## tetragonal PtRb3H5 [P4/mbm, no. 127]
r2SCAN meta-GGA results
electron effective mass in the ab plane: 1.4 m₀
m_e*[001]: 0.86 m₀

## monoclinic Rb2SiTeSe2 [C2/m, no. 12]
r²SCAN+rVV10 results
m_e* at 20° from the ab-plane normal: 0.67 m₀
electron effective mass m_e* along the b direction: 0.73 m₀
electron effective mass at 20° from the a axis: 1.8 m₀

## AcTaS4 [I41/amd]
r²SCAN+rVV10 results
electron effective mass in the ab plane: 0.96 m₀
m_e*[001]: 0.46 m₀

## trigonal Cd2PbCl6 [P-31m, no. 162]
r²SCAN+rVV10 results
electron effective mass in the ab plane: 1.0 m₀
m_e*[001]: 0.54 m₀

## LaAcO2Te [I4mm]
r2SCAN meta-GGA results
electron effective mass in the ab plane: 0.49 m₀
m_e*[001]: 2.4 m₀

## RbSbSeS [P-1]
r²SCAN+rVV10 results
electron effective mass at 9° from the a axis: 0.21 m₀
electron effective mass m_e* (15° off the b-axis): 1.3 m₀
m_e* at 16° from the ab-plane normal: 4.0 m₀

## tetragonal CdK2RbH5 [I4/mcm, no. 140]
r2SCAN meta-GGA results
electron effective mass in the ab plane: 0.72 m₀
m_e*[001]: 0.54 m₀

## monoclinic BaNa2Si2O6 [P2_1, no. 4]
r2SCAN meta-GGA results
m_e* (21° from a*): 0.46 m₀
electron effective mass m_e* along the b direction: 0.47 m₀
effective mass m_n* for electrons 5° away from [10−1]: 0.48 m₀

## Bi2SbS4I [C2/m]
r²SCAN+rVV10 results
electron effective mass m_e* along the b direction: 0.14 m₀
m_e* along a: 0.18 m₀
electron effective mass perpendicular to the ab plane: 0.65 m₀

## orthorhombic PuKRbO4 [Cmcm, no. 63]
r2SCAN meta-GGA results
m_e* along a: 1.3 m₀
m_e*[001]: 2.8 m₀

## B-type AlP3O9 [P21/c]
r2SCAN meta-GGA results
m_e* at 29° from the ab-plane normal: 0.55 m₀
electron effective mass m_e* along the b direction: 0.58 m₀
electron effective mass at 29° from the a axis: 0.60 m₀

## monoclinic TiHfMg2N4 [P2/m, no. 10]
r2SCAN meta-GGA results
electron effective mass m_e* along the b direction: 0.35 m₀
effective mass m_n* for electrons 7° away from [101]: 0.43 m₀
effective mass m_n* for electrons 7° away from [10−1]: 1.0 m₀